First-principles data

At the LAK on r2SCAN geometries level, an O atom (bonded to 2 In and 1 Zn; 3.95 Å from the defect) at an O vacancy holding one H (charge +1; as H on metal; the missing O was bonded to 2 In and 1 Zn; nearest metals In at 2.1 Å, In at 2.1 Å, Zn at 2.7 Å, Zn at 3.6 Å and Zn at 3.6 Å) in InGaZnO₄ (amorphous, low density, 5.53 g/cm³) (remark: such values missed their lab check; a learned potential made the glass) shows a ¹⁷O quadrupolar coupling constant C_Q of 4.69 MHz.